Computed values

ε-Cu3Sn [Pmmn], (100) surface, 4.3 Å film by r2SCAN+rVV10 => workfunction 4.65 eV